Calculated properties

Within PBEsol, trigonal PbSn₂SSe₂ [P3m1] is found to have an incompressibility of 57 GPa.

Within r2SCAN, Ta2VNb3C6 [C2/m] (+2.25% biaxial strain in the (100) plane, other dimensions held) is found to have a calculated energy gap of 0.00 eV.